Crystal	Symmetry	Case	Functional	Remark	ΔE_sub [eV]
Mg2Cd2S3Se	P3m1	I substituting for S (site 2 of 3), 1 in 12	DFT-r2SCAN	-	2.4
Sr₂Mn₂OSe₂F₂	I4/mmm, tetragonal	S_Se, 1 out of 8	DFT-HSE06	-	-0.1
SrCr₂P₂	I4/mmm, tetragonal	La_Sr, 1 out of 5	AM05	doubtful: it includes the strain energy of another functional's geometry	-0.7
La₆In₂CO	Fm3̄m, cubic	Sc_In, 1 out of 8	DFT (LDA)	doubtful: it includes the strain energy of another functional's geometry	2.5
manganese mononitride	I4/mmm, tetragonal	As_Mn, 1 out of 16	MS-B86bl	doubtful: it includes the strain energy of another functional's geometry	3.6
Nb₃S₄	P6₃/m, hexagonal	La_Nb, 1 out of 12	MACE-MPA-0 (machine-learned potential)	-	-0.1
L12 Pd3Sn	Pm-3m	Mn substituting for Pd, 1 in 24	DFT-r2SCAN	doubtful	0.0
CdZn₇S₈	Pm, monoclinic	Se_S (site 6 of 8), 1 out of 16	MS-PBEl	doubtful: it includes the strain energy of another functional's geometry	0.3
melilite-type Sr₂MnGe₂OS₆	-	Cl_O, 1 out of 4	DFT-HSE06	not the ground state	3.8
cadmium indate	I4₁/amd, tetragonal	Co_Cd, 1 out of 4	DFT-HSE06	-	-0.5
MgGa₂	I4/mmm, tetragonal	Al_Mg, 1 out of 9	DFT (LDA)	doubtful: it includes the strain energy of another functional's geometry	0.3
CdI2-type silicon disulfide	P3̄m1, trigonal	Ru_Si, 1 out of 9	rVV10	-	0.8
MgTl₂SnTe₄	I4̄2m, tetragonal	Al_Sn, 1 out of 4	r²SCAN-L	doubtful: it includes the strain energy of another functional's geometry	-0.2
2H-tantalum diselenide	-	Cu_Ta, 1 out of 8	r²SCAN+D3(BJ)	-	3.1
GeBiTe3	P-31m	Sb substituting for Bi, 1 in 6	rVV10	-	0.3
LaCuS2	P21/c	Sb substituting for S (3-fold site), 1 in 16	DFT-PBEsol	-	2.6